Simulation summary

We ran r2SCAN meta-GGA on Bi-doped Σ3 (111)[11̄0] symmetric tilt grain boundary of fcc Cu (substitutional for Cu in the GB plane, 0.66 nm² per solute) (remark: this method missed its lab check) and found that its segregation energy relative to a substitutional site in bulk Cu (negative = favorable segregation) is 0.03 eV.
We ran RPBE on Al at the coincidence interface of Cu(111) with Ta-terminated WC-type TaN(0001) (one solute atom per 0.66 nm², matched at 4:3 surface cells, rotated by 30°, TaN strained by -0.6% and -0.6%) (remark: not checked against measurements; an idealized interface, with no sites tried inside the TaN) and found that its solute binding energy at the most stable site relative to a substitutional site in bulk Cu, negative if bound is -0.18 eV.